DFT results

[r2SCAN + transition-state theory] substitutional hydrogen on an oxygen site (H_O) in amorphous InGaZnO4, mean over sites (remark: a learned potential made the glass; not checked against measurements; in r2SCAN it would probably ionise first at some sites): log10 of the lowest-barrier hop's rate per second (charge +1, H moves among the metals, at 100 °C) = -11.6, log10 of the lowest-barrier hop's rate per second (charge +1, H moves among the metals, at 250 °C) = -4.5, log10 of the lowest-barrier hop's rate per second (charge +1, H moves among the metals, at 400 °C) = -0.5